A phosphorus atom occupying an oxygen lattice site (site 1 of 3) in KLaTa2O6 (Cmmm) (1 in 18) was studied in PBEsol, where its ΔE_sub equals 5.67 eV.
Within PBE+D3(BJ), Ti substituting for Ta (8-fold site) in Ta2Se (P4/nmm) (1 in 16) is found to have a ΔE_sub of -1.13 eV.